First-principles data

GdTe₂ (P4/nmm); PBEsol; spin polarisation near the Fermi level: -84.19 %; largest spin moment on one atom: 6.734 μB
MgVF₆ (R3̄), S_F, substitution level 1/24; SOGGA; spin polarisation near the Fermi level: 91.98 %; net spin moment of the cell: 3 μB; largest spin moment on one atom: 0.968 μB
B11 TiAg, Mn_Ti, substitution level 1/16; HSE06; spin polarisation near the Fermi level: 8.34 %; net spin moment of the cell: 4.89 μB; largest spin moment on one atom: 4.327 μB
Ba₃Fe₂InO₉ (P3̄m1), Cu_Fe, substitution level 1/4; r²SCAN (remark: doubtful); spin polarisation near the Fermi level: -20.54 %; net spin moment of the cell: 11.62 μB